## monoclinic HfO2 (P21/c), C on O's site next to Nb on Hf's site, charge 0, spin 1/2, on the O site with 4 Hf at a mean 2.20 Å, about C1 symmetry, nucleus: Hf with 6 O at 2.03 to 2.25 Å and 1 C at 2.37 Å, 2.37 Å from the atom with the most spin
r2SCAN on HSE06 geometries results
remark: hardly checked against measurements for such a metal; this charge is never the stable one; the isotropic part lacks core polarization
A_iso(¹⁷⁷Hf): 69.5 MHz
¹⁷⁷Hf dipolar HFC A_dip (A∥ = A_iso + 2A_dip): 11.7 MHz